Ca2RhPt3Ge4 [P-4m2, no. 115] by DFT (r2SCAN) -> density of electronic states at ε_F 0.34 per eV per atom
Rh2PtZn4 [I4/mmm] by DFT (r2SCAN) -> density of electronic states at ε_F 0.17 per eV per atom